Computed values

compound  case  functional  remark  free-hole density normalized to the dopant density (p/N_dop)
2H-WS2 (P63/mmc) with Sb on 1% of the S sites (3.7×10²⁰ cm⁻³)  bulk layered crystal, periodic array of neutral dopants, at the undoped r2SCAN+rVV10 lattice, no spin-orbit coupling  r²SCAN on r²SCAN+rVV10 geometries  not checked against measurements  1
bulk Ge (Fd-3m) containing Be_Ge defects at a site fraction of 0.781% (3.4×10²⁰ cm⁻³)  periodic neutral impurities, r2SCAN lattice of the undoped host, spin-orbit coupling neglected, conduction band minimum taken at the L point  r2SCAN  not checked against measurements  2
GaP:Zn (F-43m, [Zn] = 1.5×10²¹ cm⁻³, 6.25% of the Ga sublattice)  periodically repeated neutral dopants, lattice constants fixed at the undoped r2SCAN values, no SOC  TASK on r²SCAN geometries  not checked against measurements  1
ZnTe (F-43m) with N on 6.25% of the Te sites (1.1×10²¹ cm⁻³)  periodic array of neutral dopants, at the undoped r2SCAN+rVV10 lattice, no spin-orbit coupling  TASK on r²SCAN geometries  not checked against measurements  1
InSb (F-43m) at a substitutional Ge doping level of 4.5×10²⁰ cm⁻³ (Sb-site dopant fraction x = 3.12%)  periodically repeated neutral impurity, at the pure host's r2SCAN+rVV10 lattice constants, SOC not included  r2SCAN  not checked against measurements  1
γ-InSe:As (R3m) with 6.25% of Se replaced by As (1.1 × 10^21 cm^-3)  bulk van der Waals crystal, ordered neutral dopants on the site next to 3 In in the layer's lower half along z, lattice fixed at undoped-host r2SCAN+rVV10 values, 3m site, without spin-orbit coupling  TASK on r²SCAN+rVV10 geometries  not checked against measurements; another form is close in energy, and other methods may prefer it  1
CdTe (F-43m) with P on 1.56% of the Te sites (2.3×10²⁰ cm⁻³)  periodic array of neutral dopants, at the undoped r2SCAN+rVV10 lattice, no spin-orbit coupling  r2SCAN  not checked against measurements  1
Si3Ge (P-4m2) doped with boron to 1.9×10²⁰ cm⁻³ (0.521% of the silicon sites)  ordered alloy, periodic array of neutral dopants, site next to 4 Si, undoped r2SCAN lattice, site symmetry -42m, no SOC  r2SCAN  not checked against measurements; another form is close in energy, and other methods may prefer it  1
diamond (Fd-3m) with Al on 3.12% of the C sites (5.5×10²¹ cm⁻³)  periodic array of neutral dopants, at the undoped r2SCAN lattice, no spin-orbit coupling  TASK on r²SCAN geometries  not checked against measurements; one dopant per cell can't show mixed charge states  1
ZnSe:Li (F-43m, [Li] = 1.4×10²¹ cm⁻³, 6.25% of the Zn sublattice)  periodically repeated neutral dopants, lattice constants fixed at the undoped r2SCAN values, no SOC  r2SCAN  not checked against measurements  1
γ-polytype InSe (R3m) where Cd occupies 3.12% of the In sites, dopant density 5.3 × 10²⁰ cm⁻³  3D bulk layered phase, charge-neutral ordered dopants, site bonded to 3 Se and 1 In, lower half of its layer along z, undoped r2SCAN+rVV10 cell, 3m dopant site, no spin-orbit  TASK on r²SCAN+rVV10 geometries  not checked against measurements; another form is close in energy, and other methods may prefer it  1
BAs (F-43m) at a substitutional Mg doping level of 5.7×10²⁰ cm⁻³ (B-site dopant fraction x = 1.56%)  periodically repeated neutral dopants, lattice constants fixed at the undoped r2SCAN values, no SOC  r2SCAN  not checked against measurements  1
Si3Ge (P-4m2) doped with thallium to 3.8×10²⁰ cm⁻³ (3.12% of the germanium sites)  neutral dopants arranged periodically in an ordered alloy, fixed undoped r2SCAN cell, without spin-orbit interaction  TASK on r²SCAN geometries  not checked against measurements  1
hexagonal 2H-MoTe2 (P63/mmc) with Te sites 1% occupied by As (2.6×10²⁰ dopants/cm³)  layered bulk, neutral dopants in a periodic supercell, undoped r2SCAN+rVV10 lattice parameters, without SOC  r²SCAN on r²SCAN+rVV10 geometries  not checked against measurements  1